formula  method  remark  result
1L-WSSe/1L-WSeS  r2SCAN+rVV10 with HSE06 band edges  this method failed a lab check: barrier for holes  valence band step from WSSe to WSeS -0.659 eV
1L-ZrSeS/1L-WSSe  r2SCAN+rVV10 with HSE06 band edges  this method failed a lab check: barrier for holes  valence band step from ZrSeS to WSSe 0.988 eV
TiNBr on HfSeS  r2SCAN+rVV10 with HSE06 band edges  this method failed a lab check: barrier for holes  valence band step from TiNBr to HfSeS 0.806 eV
TeO2 on GaSe  r2SCAN+rVV10 with HSE06 band edges  this method failed a lab check: barrier for holes  valence band step from TeO$_{2}$ to GaSe 0.294 eV